First-principles data

PbTiO3 [R3m] / LDA / ΔE (vs. Pm-3m phase): -13.79 meV atom⁻¹
hexagonal yttrium orthoaluminate / LDA (remark: doubtful: it includes the strain energy of another functional's geometry) / ΔE (vs. Pm-3m phase): 8.33 meV atom⁻¹
orthorhombic SrSnO3 [Pnma] / PBEsol+D3(BJ) / ΔE (vs. Pm-3m phase): -53.02 meV atom⁻¹
lead metastannate [P4mm] / MACE-MPA-0 (machine-learned potential) / ΔE (vs. Pm-3m phase): -21.66 meV atom⁻¹
lead zirconate [P4mm] / LDA (remark: doubtful: it includes the strain energy of another functional's geometry) / ΔE (vs. Pm-3m phase): -25.71 meV atom⁻¹
tetragonal strontium zirconate [I4/mcm] / SevenNet-l3i5 (machine-learned potential) / ΔE (vs. Pm-3m phase): -41.95 meV atom⁻¹
gray antimony (Sb), R-3m starting geometry / PBE (remark: doubtful: it includes the strain energy of another functional's geometry) / ΔE (vs. Pm-3m phase): -30.15 meV atom⁻¹
lead hafnate [P4mm] / HSE06 (remark: doubtful: it includes the strain energy of another functional's geometry) / ΔE (vs. Pm-3m phase): -29.48 meV atom⁻¹